At the PBEsol ΔSCF on r2SCAN+rVV10 geometries level, a C atom (in C2H6N; bonded to 3 H and N; C-N 1.46 Å) of reacted Ta(NMe2)5 (split into C8H24N4Ta (on Mo and O) and C2H6N (on Mo)) on Mo(110)-(2×1) with 0.5 ML of O in threefold hollow sites (0.89 nm⁻² coverage) (remark: its lab check passed, but had no case like this; other products may be lower) shows a C 1s binding energy (referenced to the Fermi level, calibrated to one measured line) of 285.25 eV.

At the DFT-r2SCAN level, an O atom (bonded to 2 Ga and 1 Zn; 3.88 Å from the defect) at an O vacancy holding one H (charge -1; as H on metal; the missing O was bonded to 2 Ga and 2 Zn; nearest metals Ga at 1.4 Å, Ga at 1.7 Å, Ga at 2.1 Å, Ga at 3.0 Å and Ga at 3.6 Å) in amorphous Ga-Zn oxide (Ga:Zn = 5:1) (remark: such values missed their lab check; a learned potential made the glass; metals trap two of the electrons, and in HSE06 such forms are almost never as stable as charge +1; the sign means little, as η is near 1) shows an electric quadrupole coupling constant C_Q of the O-17 nucleus of -4.08 MHz and an asymmetry parameter of the nuclear quadrupole interaction of 0.97.